Calculated properties

r2SCAN gives monoclinic CuSi₂P₃ in Cc a one-dimensional rms displacement of Cu atoms at 0 K of 0.045 angstrom, a one-dimensional rms displacement of Si atoms at 0 K of 0.047 angstrom and a one-dimensional rms displacement of P atoms at 0 K of 0.046 angstrom. r2SCAN predicts that orthorhombic LaS₂ has a one-dimensional rms displacement of La atoms at 0 K of 0.036 angstrom and a one-dimensional rms displacement of S atoms at 0 K of 0.052 angstrom. r2SCAN predicts that infinite-layer SrCuO₂ in P4/mmm has a one-dimensional rms displacement of Sr atoms at 0 K of 0.037 angstrom, a one-dimensional rms displacement of Cu atoms at 0 K of 0.039 angstrom and a one-dimensional rms displacement of O atoms at 0 K of 0.059 angstrom. r2SCAN gives tetragonal Zn₂GaPN₄ in I4̄ a one-dimensional rms displacement of Zn atoms at 0 K of 0.039 angstrom, a one-dimensional rms displacement of Ga atoms at 0 K of 0.035 angstrom, a one-dimensional rms displacement of P atoms at 0 K of 0.036 angstrom and a one-dimensional rms displacement of N atoms at 0 K of 0.048 angstrom. r2SCAN gives Ca2Cu2ZrS5 in C2/m a one-dimensional rms displacement of Ca atoms at 0 K of 0.059 angstrom, a one-dimensional rms displacement of Cu atoms at 0 K of 0.051 angstrom, a one-dimensional rms displacement of Zr atoms at 0 K of 0.041 angstrom and a one-dimensional rms displacement of S atoms at 0 K of 0.052 angstrom. r2SCAN predicts that cubic TiAuAl in F4̄3m has a one-dimensional rms displacement of Ti atoms at 0 K of 0.041 angstrom, a one-dimensional rms displacement of Au atoms at 0 K of 0.029 angstrom and a one-dimensional rms displacement of Al atoms at 0 K of 0.050 angstrom. r2SCAN gives monoclinic Ba₂LaCu₅S₆ in C2/m a one-dimensional rms displacement of Ba atoms at 0 K of 0.040 angstrom, a one-dimensional rms displacement of La atoms at 0 K of 0.035 angstrom, a one-dimensional rms displacement of Cu atoms at 0 K of 0.053 angstrom and a one-dimensional rms displacement of S atoms at 0 K of 0.052 angstrom. r2SCAN gives hexagonal Y₂O₂(CN₂) in P6₃/mmc a one-dimensional rms displacement of Y atoms at 0 K of 0.035 angstrom, a one-dimensional rms displacement of C atoms at 0 K of 0.057 angstrom, a one-dimensional rms displacement of O atoms at 0 K of 0.053 angstrom and a one-dimensional rms displacement of N atoms at 0 K of 0.064 angstrom. r2SCAN gives cubic LiTl₃F₆ in Fm3̄m a one-dimensional rms displacement of Li atoms at 0 K of 0.097 angstrom, a one-dimensional rms displacement of Tl atoms at 0 K of 0.043 angstrom and a one-dimensional rms displacement of F atoms at 0 K of 0.079 angstrom. r²SCAN+rVV10 predicts that tetragonal HgCd₃Te₄ in I4̄2m has a one-dimensional rms displacement of Hg atoms at 0 K of 0.048 angstrom, a one-dimensional rms displacement of Cd atoms at 0 K of 0.050 angstrom and a one-dimensional rms displacement of Te atoms at 0 K of 0.043 angstrom. r2SCAN gives Sc3ZrN4 in Cmmm a one-dimensional rms displacement of Sc atoms at 0 K of 0.038 angstrom, a one-dimensional rms displacement of Zr atoms at 0 K of 0.031 angstrom and a one-dimensional rms displacement of N atoms at 0 K of 0.051 angstrom. r2SCAN predicts that monoclinic Pb₂O₃ in P2₁/c has a one-dimensional rms displacement of Pb atoms at 0 K of 0.033 angstrom and a one-dimensional rms displacement of O atoms at 0 K of 0.063 angstrom.